Compound & Case & Method & Remark & Intrinsic coercive field from the maximum slope of the switching path, forward [MV/cm] & Ideal coercive field from the steepest point of the switching energy profile, backward [MV/cm] \\
\hline
Pca2₁ HfO$_{2}$ with Y on 6.25% and Nb on 6.25% of the cation sites & (001) thin film, in-plane biaxial strain -2%, one Hf$_{28}$Y$_{2}$Nb$_{2}$O$_{64}$ quasirandom supercell, homogeneous ferroelectric switching with the path passing through the tetragonal polymorph & DFT (r2SCAN) & the same calculation in r2SCAN+rVV10 missed its lab check; real films switch at far lower fields & 16.7 & 16.7 \\
Pca2₁ ZrO$_{2}$ with Ca on 6.25% and Mo on 6.25% of the cation sites & stress-free, one SQS (Zr$_{28}$Ca$_{2}$Mo$_{2}$O$_{64}$), homogeneous switching, polar layers become spacers and spacers become polar & r²SCAN+rVV10 & this method missed its lab check; real films switch at far lower fields & 7.5 & 7.3 \\
Pca2₁ HfO$_{2}$ with Ba on 3.12% and W on 3.12% of the cation sites & stress-free, one SQS (Hf$_{30}$BaWO$_{64}$), homogeneous switching, polar layers become spacers and spacers become polar & DFT (r2SCAN) & the same calculation in r2SCAN+rVV10 missed its lab check; real films switch at far lower fields & 15.1 & 8.8 \\
wz-AlN:Zn,Ge with 16.7% Zn and 16.7% Ge as percentages of all cation sites & zero stress, one Al$_{32}$Zn$_{8}$Ge$_{8}$N$_{48}$ SQS supercell, coherent switching path through the planar layered-hexagonal structure & DFT (r2SCAN) & the same calculation in r2SCAN+rVV10 missed its lab check; real films switch at far lower fields & 40.6 & 39.2 \\
Pca2₁ HfO$_{2}$ with Mg on 3.12% and W on 3.12% of the cation sites & unstressed, one Hf$_{30}$MgWO$_{64}$ SQS, uniform polarization inversion, polar → tetragonal → reversed polar & DFT-LDA & the same calculation in r2SCAN+rVV10 missed its lab check; the tetragonal structure is no minimum here, so the path may pass by others; real films switch at far lower fields & 17.2 & 16.5 \\
Pca2₁ ZrO$_{2}$ with Sr on 6.25% and Nb on 12.5% of the cation sites & cell relaxed to zero stress, single Zr$_{26}$Nb$_{4}$Sr$_{2}$O$_{64}$ SQS, all units switched together through Pbcm, oxygen penetrating the cation planes & r²SCAN+rVV10 & this method missed its lab check; real films switch at far lower fields & 12.2 & 14.8 \\
wz-Al$_{0.67}$Sc$_{0.33}$N:Ca,Hf with 8.33% Ca and 8.33% Hf as percentages of all cation sites & zero stress, one Al$_{24}$Sc$_{16}$Hf$_{4}$Ca$_{4}$N$_{48}$ SQS supercell, coherent switching path through the planar layered-hexagonal structure & DFT (r2SCAN) & the same calculation in r2SCAN+rVV10 missed its lab check; real films switch at far lower fields & 9.1 & 7.8 \\
Sc,H-codoped polar orthorhombic ZrO$_{2}$ (Pca2₁) with Sc on 6.25% of cation sites and H on 3.12% of anion sites & unstressed, one Zr$_{30}$Sc$_{2}$O$_{62}$H$_{2}$ SQS, uniform polarization inversion, polar → tetragonal → reversed polar & DFT (r2SCAN) & the same calculation in r2SCAN+rVV10 missed its lab check; real films switch at far lower fields & 10.2 & 9.1 \\
La-doped, O-deficient Pca2_1 Hf$_{0.5}$Zr$_{0.5}$O$_{2}$ with La on 6.25% of cation sites and O vacancies on 1.56% (charge-compensating) plus 3.12% (uncompensated) of the O sites & cell relaxed to zero stress, single Hf$_{15}$Zr$_{15}$La$_{2}$O$_{61}$ SQS, all units switched together through Pbcm, oxygen penetrating the cation planes & DFT (PBEsol) & the same calculation in r2SCAN+rVV10 missed its lab check; real films switch at far lower fields & 16.8 & 15.4 \\
o-ZrO$_{2}$ (Pca2_1) anion-doped with Se on 1.56% of the anion sublattice & no applied stress, Zr$_{32}$O$_{63}$Se supercell, polarization reversed uniformly by way of the tetragonal phase & r²SCAN+rVV10 & this method missed its lab check; the tetragonal structure is distorted; real films switch at far lower fields & 11.3 & 12.8 \\
vacancy-compensated Sc-doped Pca2₁ HfO$_{2}$, Sc on 6.25% of cation sites and vacancies on 1.56% of O sites & (111) thin film, in-plane biaxial strain -3%, one Hf$_{30}$Sc$_{2}$O$_{63}$ quasirandom supercell, homogeneous ferroelectric switching with the path passing through the tetragonal polymorph & DFT-LDA & the same calculation in r2SCAN+rVV10 missed its lab check; real films switch at far lower fields & 10.9 & 8.9 \\
polar orthorhombic (Pca21) HfO2 with Mg on 3.12% of the cation sites and Nb on 6.25% of the cation sites & stress-free, one quasi-random Hf29Nb2MgO64 cell, uniform polarization reversal through the tetragonal structure & DFT-LDA & the same calculation in r2SCAN+rVV10 missed its lab check; real films switch at far lower fields & 16.3 & 17.2 \\
Pca2₁ Hf$_{0.5}$Zr$_{0.5}$O$_{2}$ with La on 6.25% and W on 3.12% of the cation sites & stress-free, one SQS (Zr$_{15}$Hf$_{14}$La$_{2}$WO$_{64}$), homogeneous switching, polar layers become spacers and spacers become polar & DFT (PBEsol) & the same calculation in r2SCAN+rVV10 missed its lab check; real films switch at far lower fields & 8.5 & 9.0 \\
wz-AlN:Zn,W with 12.5% Zn and 4.17% W as percentages of all cation sites & zero stress, one Al$_{40}$Zn$_{6}$W$_{2}$N$_{48}$ SQS supercell, coherent switching path through the planar layered-hexagonal structure & r²SCAN+rVV10 & this method missed its lab check; real films switch at far lower fields & 24.3 & 24.4 \\
Pca2₁ ZrO$_{2}$ with Si on 3.12% and Sn on 3.12% of the cation sites & cell relaxed to zero stress, single Zr$_{30}$SiSnO$_{64}$ SQS, all units switched together through Pbcm, oxygen penetrating the cation planes & DFT (PBEsol) & the same calculation in r2SCAN+rVV10 missed its lab check; real films switch at far lower fields & 16.1 & 17.0 \\
vacancy-compensated Er-doped Pca2₁ Hf$_{0.5}$Zr$_{0.5}$O$_{2}$, Er on 6.25% of cation sites and vacancies on 1.56% of O sites & (111) epitaxial film, biaxial strain of +2%, alloy modelled by one Hf$_{15}$Zr$_{15}$Er$_{2}$O$_{63}$ SQS, spatially uniform switching by oxygen transit through the metal planes, via Pbcm & DFT (PBEsol) & the same calculation in r2SCAN+rVV10 missed its lab check; real films switch at far lower fields & 18.8 & 17.5 \\
Y,H-codoped polar orthorhombic Hf$_{0.5}$Zr$_{0.5}$O$_{2}$ (Pca2₁) with Y on 3.12% of cation sites and H on 1.56% of anion sites & cell relaxed to zero stress, single Zr$_{16}$Hf$_{15}$YO$_{63}$H SQS, all units switched together through Pbcm, oxygen penetrating the cation planes & DFT (r2SCAN) & the same calculation in r2SCAN+rVV10 missed its lab check; real films switch at far lower fields & 16.0 & 15.9 \\
ZrO$_{2}$:Sn (Pca2₁, Sn on 6.25% of cation sites) & (111) thin film, in-plane biaxial strain -2%, one Zr$_{30}$Sn$_{2}$O$_{64}$ quasirandom supercell, homogeneous ferroelectric switching with the path passing through the tetragonal polymorph & r²SCAN+rVV10 & this method missed its lab check; real films switch at far lower fields & 9.5 & 7.2 \\
wurtzite Al$_{0.75}$Sc$_{0.25}$N co-doped with Ca on 4.17% of cation sites and O on 4.17% of anion sites & zero stress, one Al$_{34}$Sc$_{12}$Ca$_{2}$N$_{46}$O$_{2}$ SQS supercell, coherent switching path through the planar layered-hexagonal structure & r²SCAN+rVV10 & this method missed its lab check; real films switch at far lower fields & 16.4 & 15.9 \\
vacancy-compensated Sr-doped Pca2₁ Hf$_{0.5}$Zr$_{0.5}$O$_{2}$, Sr on 3.12% of cation sites and vacancies on 1.56% of O sites & (001) epitaxial film, biaxial strain of -1%, alloy modelled by one Zr$_{16}$Hf$_{15}$SrO$_{63}$ SQS, spatially uniform switching by oxygen transit through the metal planes, via Pbcm & DFT-LDA & the same calculation in r2SCAN+rVV10 missed its lab check; real films switch at far lower fields & 18.9 & 20.8 \\
wz-AlN:Zn,Ti with 16.7% Zn and 16.7% Ti as percentages of all cation sites & film orientation (0001), biaxial strain 0%, one Al$_{32}$Zn$_{8}$Ti$_{8}$N$_{48}$ SQS, switching path: uniform, via layered hexagonal & r²SCAN+rVV10 & this method missed its lab check; real films switch at far lower fields & 28.7 & 27.7 \\
polar orthorhombic (Pca21) ZrO2 with Er on 6.25% of the cation sites and compensating vacancies on 1.56% of the O sites & (111) film at 0% biaxial strain, one quasi-random Zr30Er2O63 cell, uniform polarization reversal through the tetragonal structure & r²SCAN+rVV10 & this method missed its lab check; real films switch at far lower fields & 7.6 & 6.3 \\
wz-GaN:Mg,Zr with 16.7% Mg and 16.7% Zr as percentages of all cation sites & film orientation (0001), biaxial strain +2%, one Ga$_{32}$Mg$_{8}$Zr$_{8}$N$_{48}$ SQS, switching path: uniform, via layered hexagonal & r²SCAN+rVV10 & this method missed its lab check; real films switch at far lower fields & 20.8 & 20.7 \\
Pca2₁ ZrO$_{2}$ with Sr on 6.25% and Mo on 6.25% of the cation sites & cell relaxed to zero stress, single Zr$_{28}$Sr$_{2}$Mo$_{2}$O$_{64}$ SQS, all units switched together through Pbcm, oxygen penetrating the cation planes & DFT (PBEsol) & the same calculation in r2SCAN+rVV10 missed its lab check; real films switch at far lower fields & 14.3 & 13.6 \\